DFT results

CaMg7WO4(SO4)7 in #1 by r2SCAN0 => density 3.40 g/cm³, energy above competing phases 31 meV/atom
CaSmHf3N5 in #186 by r2SCAN => density 10.17 g/cm³, energy above competing phases 68 meV/atom, states at Fermi level 0.20 per eV per atom
UCoGa5 in #123 by r2SCAN => density 8.93 g/cm³, energy above competing phases -27 meV/atom, cohesive energy 3.86 eV/atom, states at Fermi level 0.46 per eV per atom; vs experiment: density 8.88 g/cm³ (HoGa5Co type, single crystal, X-ray density, X-ray diffraction)
Hg3ZnS4 in I-42m by r2SCAN => density 6.83 g/cm³, energy above competing phases 31 meV/atom, cohesive energy 2.21 eV/atom